formula; symmetry; functional; remark; energy of mixing from Ta2Nb9 and Zr2Nb9 in the C2/m structure [meV/atom]
monoclinic Nb₉TaZr; Cm, #8; optB88-vdW; doubtful: it includes the strain energy of another functional's geometry; 5.831